Computed values

wurtzite GaN (P63mc), N on Ga's site, charge +3, spin 1/2, about Cs symmetry, nucleus: Ga with 4 N at 1.94 to 1.96 Å, 4.73 Å from the atom with the most spin, mean of 2 alike
functional: PBEsol on HSE06 geometries
remark: the isotropic part lacks core polarization
Fermi contact term for ⁶⁹Ga: -1.10 MHz
Ga-69 dipolar hyperfine constant A_dip (A∥ = A_iso + 2A_dip): 2.99 MHz